Calculated properties

Q: What does r2SCAN+rVV10, for the best-conducting or the mean polarisation give for intermetallic Ti$_2$NbBi (No. 131) (remark: above a zero of ε1 at 1.17 eV that is too damped to count)?
A: The lowest plasmon energy for the most conductive or the average polarisation is 18.37 eV.

Q: What does r2SCAN, with independent particles give for titanium molybdenum sulfide (TiMoS$_3$) (No. 11)?
A: The thin-film extinction coefficient (k) at λ = 365 nm is 1.61 and the refractive index n of the film at 365 nm is 3.09.